Simulation summary

MgVO₃ [Cmcm] / DFT-HSE06 / theoretical E_LUMO − E_HOMO: 4.025 eV / max. atomic spin moment m_s: 0.793 μB
ordered Hf₀.₈Zr₀.₂S₀.₂Te₁.₈, neutral tellurium vacancy defect (VTe) (site 4 of 9) in a sheet, periodic cell with 30 atoms / DFT-r2SCAN / theoretical E_LUMO − E_HOMO: 0.192 eV
CsNaCuP [P2₁/m], silicon substitutional on phosphorus (SiP), 1 in every 8 substituted / DFT-HSE06 / theoretical E_LUMO − E_HOMO: 0.751 eV / total spin moment per cell: 1 μB / max. atomic spin moment m_s: 0.192 μB
LaSF [Pnma], oxygen substitutional on fluorine (OF), 1 in every 8 substituted / DSH / theoretical E_LUMO − E_HOMO: 2.806 eV / total spin moment per cell: 1 μB / max. atomic spin moment m_s: 0.460 μB
Y₄Sb₃Bi [Pm-3m], neutral yttrium vacancy defect (VY) (next to 6 Sb), periodic cell with 32 atoms / DFT-r2SCAN / theoretical E_LUMO − E_HOMO: 0.000 eV
cubic Mg₂Si / DFT (LDA) / theoretical E_LUMO − E_HOMO: 0.144 eV
RhAsP [P1], neutral P vacancy (site 2 of 2), 36-atom cell / DFT-r2SCAN / theoretical E_LUMO − E_HOMO: 0.000 eV
rhombohedral LaGaO₃ [R-3c], lead substitutional on gallium (PbGa), 1 in every 8 substituted / BEEF-vdW / theoretical E_LUMO − E_HOMO: 0.068 eV
Ga₃TeSeS, cadmium substitutional on gallium (CdGa) (next to 1 Ga and 3 Se) in a sheet, 1 in every 18 substituted / DFT-r2SCAN / theoretical E_LUMO − E_HOMO: 0.000 eV
pyrite-type PdN₂, vanadium substitutional on palladium, 1 in every 16 substituted / AM05+U / theoretical E_LUMO − E_HOMO: 0.000 eV
alpha-Cu3V2O8 [P-1], Au substituting for Cu (4-fold site), 1 in 6 / vdW-DF-C09 / theoretical E_LUMO − E_HOMO: 0.000 eV
SnSb₄Se₇ [P-3m1], lithium substitutional on tin (LiSn), 1 in every 4 substituted / r²SCAN+rVV10 / theoretical E_LUMO − E_HOMO: 0.000 eV
ordered WSe₀.₅Te₁.₅ [P-6m2], neutral antisite selenium on the tungsten sublattice (SeW) (site 3 of 3), periodic cell with 48 atoms / DFT-HSE06 / theoretical E_LUMO − E_HOMO: 0.000 eV
Te₂Br [Pnma], antimony substitutional on tellurium (SbTe) (site 1 of 4), 1 in every 32 substituted / HSE06+D3(BJ) / theoretical E_LUMO − E_HOMO: 0.000 eV
In₅GaN₆ [P2], neutral hydrogen at an interstitial site (Hᵢ), periodic cell with 24 atoms / vdW-DF / theoretical E_LUMO − E_HOMO: 0.000 eV
LaNbO₄ [I4₁/a], ruthenium substitutional on niobium (RuNb), 1 in every 8 substituted / DD-RSH-CAM / theoretical E_LUMO − E_HOMO: 3.506 eV / total spin moment per cell: 1 μB / max. atomic spin moment m_s: 0.601 μB
pyrochlore Gd₂Sn₂O₇, vanadium substitutional on tin, 1 in every 8 substituted / DFT-HSE06 / theoretical E_LUMO − E_HOMO: 3.265 eV / total spin moment per cell: 57 μB / max. atomic spin moment m_s: 6.928 μB
Ga6PAs2Sb3 [P3m1] / DFT-HSE06 / theoretical E_LUMO − E_HOMO: 0.035 eV
ordered In₀.₅Ga₀.₅P₀.₁₂₅Sb₀.₈₇₅ [Pm], neutral antisite phosphorus on the antimony sublattice (PSb) (site 4 of 7), periodic cell with 32 atoms / DFT-r2SCAN / theoretical E_LUMO − E_HOMO: 0.000 eV
ordered Sn₀.₂₅Ge₀.₇₅Se₀.₂₅Te₀.₇₅ [Cm], neutral tellurium vacancy defect (VTe) (next to 4 Ge and 2 Sn), periodic cell with 48 atoms / DFT-HSE06 / theoretical E_LUMO − E_HOMO: 0.170 eV
ordered Sn₀.₂₅Si₀.₇₅ [P-4m2], gallium substitutional on tin (GaSn) (site 2 of 2), 1 in every 6 substituted / DFT (LDA) / theoretical E_LUMO − E_HOMO: 0.000 eV
orthorhombic PdSe2 [Pbca], Hf substituting for Pd, 1 in 8 / DFT-PBEsol / theoretical E_LUMO − E_HOMO: 0.000 eV
MgMnCo₃O₈ [C2], neutral helium at an interstitial site (Heᵢ), periodic cell with 26 atoms / PBEsol0 / theoretical E_LUMO − E_HOMO: 2.891 eV / total spin moment per cell: 8 μB / max. atomic spin moment m_s: 2.984 μB
In₂GaSb₃ [P3m1] / DFT (LDA) / theoretical E_LUMO − E_HOMO: 0.000 eV
ordered In₀.₇₅Al₀.₂₅P₀.₇₅Sb₀.₂₅ [Cm], neutral antisite phosphorus on the aluminum sublattice (PAl), periodic cell with 32 atoms / vdW-DF3-opt2 / theoretical E_LUMO − E_HOMO: 0.000 eV
orthorhombic InS [Pnnm], silver substitutional on sulfur (AgS), 1 in every 16 substituted / vdW-DF-cx (remark: doubtful) / theoretical E_LUMO − E_HOMO: 0.000 eV
Pt2CuS4 [P2/m], Zn substituting for Cu, 1 in 4 / rev-vdW-DF2 / theoretical E_LUMO − E_HOMO: 0.000 eV
Mg₃N₂ [P6₃/mmc], carbon substitutional on nitrogen (CN) (5-fold site), 1 in every 28 substituted / DFT-HSE06 / theoretical E_LUMO − E_HOMO: 1.147 eV / total spin moment per cell: 1 μB / max. atomic spin moment m_s: 0.353 μB
CsKSeF₆ [P312], neutral selenium self-interstitial (Seᵢ), periodic cell with 27 atoms / DD-r²SCANH / theoretical E_LUMO − E_HOMO: 4.884 eV / total spin moment per cell: 2 μB / max. atomic spin moment m_s: 1.141 μB
Bi₂Sb₄Se₃Te₆ [P3m1], titanium substitutional on bismuth (TiBi) (next to 6 Te), 1 in every 6 substituted / HSE06+D3(BJ) / theoretical E_LUMO − E_HOMO: 0.152 eV / total spin moment per cell: 1 μB / max. atomic spin moment m_s: 0.956 μB / theoretical largest spacing between adjacent energy levels near the Fermi level: 0.290 eV
In₆AlP₅Sb₂ [R3m], sulfur substitutional on phosphorus (SP) (site 2 of 5), 20% S doping / DFT-HSE06 / theoretical E_LUMO − E_HOMO: 0.000 eV
ordered In₀.₅Ga₀.₅Se₀.₅Te₀.₅ [P3m1], neutral antisite indium on the gallium sublattice (InGa) (site 3 of 3), periodic cell with 36 atoms / DFT (LDA) / theoretical E_LUMO − E_HOMO: 0.109 eV